Computed values

Calculations on a Hf atom (in a molecule with no bond to the surface; bonded to 2 Cl and 10 C) of intact adsorbed HfCp2Cl2 on β-Si3N4(0001) surface with 6.0 NH2 and 6.0 NH groups per nm² (surface coverage 0.67 nm⁻²) with r2SCAN on r2SCAN+rVV10 geometries yield a ground-state partial charge on Hf from Bader analysis of 2.19 e, a q_Bader(Hf) with the core hole (hole charge included) of 2.08 e and an extra electrons in the adsorbate's Bader volumes with the core hole relative to the ground state (overestimate of charge transfer) of 0.06.

With r2SCAN on r2SCAN+rVV10 geometries, we obtain for a surface Hf atom (bonded to 4 O and 2 F, and to O of the adsorbate; 1.0 Å below the adsorbate-free surface's top heavy atom) beside intact adsorbed EtOH on fluorinated m-HfO2(001) with 7.6 bridging F/nm² (surface coverage 0.95 nm⁻²) (remark: one of several forms of this termination; the surface is metastable, as it has a lower form) a ground-state partial charge on Hf from Bader analysis of 2.67 e and a q_Bader(Hf) with the core hole (hole charge included) of 2.85 e.

With r2SCAN on r2SCAN+rVV10 geometries, we obtain for a Hf atom (in Cl4Hf; bonded to 4 Cl, and to 2 S of the surface) of reacted HfCl4 (turned into Cl4H2HfS (with H2S from the slab, on S and Zn)) on zinc-blende ZnS(110) at one H2S per top Zn, of which 1/3 have split into SH and H (surface coverage 0.82 nm⁻²) (remark: the surface is metastable, as it has a lower form; other products may be lower; less sure, as electrons probably drifted into a level that the hole pulls down) a q_Bader(Hf) with the core hole (hole charge included) of 2.30 e and an extra electrons in the adsorbate's Bader volumes with the core hole relative to the ground state (overestimate of charge transfer) of 0.38.

With r2SCAN on r2SCAN+rVV10 geometries, we obtain for a Hf atom (bonded to 4 Br, and to 4 O of the surface) of intact adsorbed HfBr4 on hydroxylated (001) face of anatase-phase TiO2 bearing 4.7 terminal OH groups per square nanometer (surface coverage 0.78 nm⁻²) (remark: the real surface's full reconstruction is left out) a ground-state partial charge on Hf from Bader analysis of 2.44 e, a q_Bader(Hf) with the core hole (hole charge included) of 2.44 e and an extra electrons in the adsorbate's Bader volumes with the core hole relative to the ground state (overestimate of charge transfer) of 0.54.